First-principles data

At the r2SCAN+rVV10 level, the band of the Ge-H stretch of GeH bonded to Ge and two Si (one mode per cell) at the reacting site before the step Cl* + H* → HCl(g) (at two bonded surface atoms (Ge-Cl and Ge-H)) on otherwise H-covered Si(110) (1.3 nm² cell) shows a bond length averaged over the stretching bonds of 1.538 Å and an interatomic force constant along the bond axis, from the Cartesian Hessian of 15.1 eV/Å². At the r2SCAN+rVV10 level, the band of the C-H stretch of CH3 bonded to Al and Si (one mode per cell) at the reacting site after the step SiMe3(NMe2) → SiMe3* + NMe2* on bare AlN(10-10) (0.9 nm² supercell) (remark: the product may have lower forms) shows a bond length averaged over the stretching bonds of 1.096 Å and an interatomic force constant along the bond axis, from the Cartesian Hessian of 30.1 eV/Å². According to GGA-PBEsol, the band of the Si-O stretch of OH bonded to Si (mixed with the motion of the slab's own bonds; the higher in wavenumber of 2 such; one mode per cell) at the reacting site after the step O-H* + Hf(MeCp)2Me(OMe) → O-Hf(MeCp)2(OMe)* + CH4 on low-cristobalite SiO2(101) (single-silanol coverage: 4.9 nm⁻²) (1.6 nm² supercell) (remark: the product may have lower forms) has a bond length averaged over the stretching bonds of 1.610 Å. At the rev-vdW-DF2 level, the band of the C-C stretch of CH3 bonded to C (mixed with the rock of CH3 bonded to C; one mode per cell) at the reacting site after the step N-H* + Hf(NEtMe)4 → N-Hf(NEtMe)3* + HNEtMe on (0001)-oriented β-Si3N4 with 6.0 NH2 and 6.0 NH surface species per nm² (1.5 nm² supercell) (remark: the product may have lower forms) shows a bond length averaged over the stretching bonds of 1.535 Å. At the rev-vdW-DF2 level, the band of the C-H stretch of CH3 bonded to Si (one mode per cell) at the reacting site after the step SiMe3(NMe2) → SiMe3* + NMe2* on bare α-Al2O3(0001) slab (1.4 nm² supercell) (remark: the product may have lower forms) shows a bond length averaged over the stretching bonds of 1.101 Å. At the rev-vdW-DF2 level, the band of the Hf-N stretch of N bonded to two C and Hf (mixed with the rock of CH3 bonded to C; the higher in wavenumber of 2 such; one mode per cell) at the reacting site after the step Ge-H* + Hf(NEtMe)4 → Ge-Hf(NEtMe)3* + HNEtMe on Ge(100)-(2×1), with one H on each dimer atom (1.3 nm² cell) (remark: the product may have lower forms) shows a bond length averaged over the stretching bonds of 2.019 Å. According to r2SCAN+rVV10, the band of the antisymmetric C-H stretch of CH3 bonded to Si (mixed with the antisymmetric C-H stretch of CH3 bonded to N; 5 modes per cell) at the reacting site after the step O-H* + SiMe2(NMe2)2 → O-SiMe2(NMe2)* + HNMe2 on hydroxylated (-111) surface of monoclinic HfO2 with 2.3 terminal OH/nm² and 2.3 bridging OH/nm² (1.3 nm² supercell) (remark: the product may have lower forms) has a bond length averaged over the stretching bonds of 1.095 Å, an interatomic force constant along the bond axis, from the Cartesian Hessian of 29.9 eV/Å² and a share of the assigned vibration in the band of 75 %.